Simulation summary

ErVO4 in I41/amd by r²SCAN -> mean on site force constant (Er) 216 N/m, mean on site force constant (V) 825 N/m, mean on site force constant (O) 252 N/m
KNaLaTaO5 in P4/nmm, tetragonal by r²SCAN (remark: without LO-TO splitting) -> highest zone-center phonon frequency 826 cm-1
rutile SnO2 in P42/mnm by r²SCAN -> vibrational free energy (50 K) 72 meV/atom, vibrational free energy (100 K) 70 meV/atom, vibrational free energy (200 K) 63 meV/atom, vibrational free energy (298 K) 48 meV/atom, vibrational free energy (600 K) -32 meV/atom, vibrational free energy (1000 K) -192 meV/atom
ScSnF7 in P21/c, monoclinic, for T = 300 K by r²SCAN -> frequency below which heat is carried in 100 nm grains (50%) 62 cm-1, frequency below which heat is carried in 100 nm grains (90%) 261 cm-1
arsenopyrite-type rhodium diantimonide, for T = 300 K by r²SCAN -> frequency below which heat is carried in 100 nm grains (50%) 78 cm-1, frequency below which heat is carried in 100 nm grains (90%) 156 cm-1
Sc4TiN4 in I4/m, tetragonal by r²SCAN -> highest mode slope 3.1 cm-1/GPa, highest mode Gruneisen parameter 0.91, least Gruneisen parameter of modes from 50 cm-1 0.91, bulk modulus 176 GPa
Sr2CaSb2 in P-3m1, trigonal by r2SCAN and r2SCAN+rVV10 -> static dielectric constant 15.7
Ag2Ga2SeS3 in C2, monoclinic by r²SCAN (remark: signs depend on the cell's orientation) -> piezoelectric strain coefficient (d34) 9.8 pC/N, piezoelectric strain coefficient (d36) 9.6 pC/N
olivine-type NaEuGeO4, for T = 300 K by r²SCAN -> frequency below which heat is carried (50%) 50 cm-1, frequency below which heat is carried (90%) 123 cm-1
Cu2CoO3 in Pmmn, at 600 K by r2SCAN+U -> lattice thermal conductivity 6.5 W/(m K), isotopically pure lattice thermal conductivity 6.6 W/(m K), lattice thermal conductivity in 100 nm grains 4.5 W/(m K), lattice thermal diffusivity 1.7 mm²/s, isochoric heat capacity 3.87 MJ/(m³ K), heat capacity weighted anharmonic linewidth percent of frequency 4.1
BaCaMgP2 in Cmc21, orthorhombic, p-type conduction by HSE06 with spin–orbit coupling -> Seebeck coefficient at 600 K (doping 1e+18 per cm³) 547 μV/K, Seebeck coefficient at 600 K (doping 1e+19 per cm³) 352 μV/K, Seebeck coefficient at 600 K (doping 1e+20 per cm³) 176 μV/K, Seebeck coefficient at 600 K (doping 1e+21 per cm³) 64 μV/K
Sr5Sn3 in I4/mcm, tetragonal, electron carriers by r2SCAN with spin–orbit coupling (remark: The undoped crystal's own electrons and holes change the coefficient by 10 μV/K or more up to 10²⁰ per cm³ at 300 K, up to 10²⁰ at 600 K and up to 10²⁰ at 900 K, and the second set's often at heavier doping and lower temperature too. Those values hang on the overlap, and on giving electrons and holes the same relaxation time. r2SCAN can close a real gap. HSE06 gives these bands no gap) -> highest power factor over relaxation time (300 K) 4.3 ×10¹⁰ W/(m K² s), highest power factor over relaxation time (600 K) 12 ×10¹⁰ W/(m K² s), highest power factor over relaxation time (900 K) 16 ×10¹⁰ W/(m K² s)
BaCuScTe2Se in Cmcm, orthorhombic, for T = 300 K by r2SCAN+rVV10 -> lattice thermal conductivity within one 100 nm grain (a) 2.4 W/(m K), lattice thermal conductivity within one 100 nm grain (b) 1.2 W/(m K), lattice thermal conductivity within one 100 nm grain (c) 1.9 W/(m K)
BaYAgTe2Se in Cmcm, orthorhombic by r2SCAN+rVV10 -> rms displacement along one axis at 298 K (Ag) 0.130 Å, rms displacement along one axis at 298 K (Ba) 0.109 Å, rms displacement along one axis at 298 K (Y) 0.097 Å, rms displacement along one axis at 298 K (Te) 0.099 Å, rms displacement along one axis at 298 K (Se) 0.100 Å
fergusonite gadolinium orthoniobate by r²SCAN -> rms displacement along one axis at 298 K (Gd) 0.066 Å, rms displacement along one axis at 298 K (Nb) 0.064 Å, rms displacement along one axis at 298 K (O) 0.085 Å
AlPSe2S2 in P222, orthorhombic by r2SCAN and r2SCAN+rVV10 -> largest Pockels coefficient 0.64 pm/V, largest n3r 5.40 pm/V, largest n3r over the permittivity along the field 0.89 pm/V
RbVP2S7 in C2, monoclinic by r2SCAN+rVV10 and HSE06 (remark: signs depend on the cell's orientation) -> piezoelectric stress coefficient (e34) 0.06 C/m², piezoelectric stress coefficient (e36) -0.01 C/m²
BaGeN2 in Cmce, orthorhombic, for T = 600 K by r²SCAN -> lattice thermal conductivity within one 100 nm grain (a) 2.2 W/(m K), lattice thermal conductivity within one 100 nm grain (b) 0.90 W/(m K), lattice thermal conductivity within one 100 nm grain (c) 1.9 W/(m K)
HgZnS2 in I-42d, holes by r2SCAN with spin–orbit coupling (remark: The undoped crystal's own electrons and holes change the coefficient by 10 μV/K or more up to 10¹⁸ per cm³ at 900 K, and the second set's often at heavier doping and lower temperature too. Those values hang on the gap, and on giving electrons and holes the same relaxation time. r2SCAN usually makes a gap too narrow. HSE06 gives these bands a gap of 1.62 eV) -> Seebeck coefficient at 900 K (doping 1e+18 per cm³) 674 μV/K, Seebeck coefficient at 900 K (doping 1e+19 per cm³) 528 μV/K, Seebeck coefficient at 900 K (doping 1e+20 per cm³) 333 μV/K, Seebeck coefficient at 900 K (doping 1e+21 per cm³) 153 μV/K
WMoTe2Se2 in P-6m2, hexagonal by r2SCAN+rVV10 -> rms displacement at 298 K (W, c) 0.069 Å, rms displacement at 298 K (W, perpendicular to c) 0.069 Å, rms displacement at 298 K (Mo, c) 0.065 Å, rms displacement at 298 K (Mo, perpendicular to c) 0.074 Å, rms displacement at 298 K (Te, c) 0.074 Å, rms displacement at 298 K (Te, perpendicular to c) 0.077 Å
Ba3BiN in P63/mmc, hexagonal by r2SCAN with spin–orbit coupling (remark: The undoped crystal's own electrons and holes change the coefficient by 10 μV/K or more up to 10¹⁸ per cm³ at 900 K, and the second set's often at heavier doping and lower temperature too. Those values hang on the gap, and on giving electrons and holes the same relaxation time. r2SCAN usually makes a gap too narrow. HSE06 gives these bands a gap of 0.99 eV) -> undoped Seebeck coefficient (a, 600 K) 108 μV/K, undoped Seebeck coefficient (a, 900 K) 68 μV/K, undoped Seebeck coefficient (c, 600 K) 349 μV/K, undoped Seebeck coefficient (c, 900 K) 147 μV/K
SrCaLaBiO6 in Pc, monoclinic, for T = 300 K by r²SCAN -> cubic forces at classical thermal displacements percent of harmonic 16, four phonon percent of heat carrying phonons scattering 15, tunnelling percent of conductivity 15
Rh4AlSi3 in R3, rhombohedral by r²SCAN -> electron phonon coupling lambda 0.72, three lowest branches share of lambda 31 %, superconducting temperature 5.8 K, superconducting temperature anisotropic 6.5 K, superconducting temperature by McMillan's formula 6.3 K, superconducting temperature by Allen and Dynes formula 6.5 K
Ba6BiP3 in P21/m by HSE06 with spin–orbit coupling -> undoped carriers of each sign (600 K) 4e+16 per cm³, undoped carriers of each sign (900 K) 1.2e+18 per cm³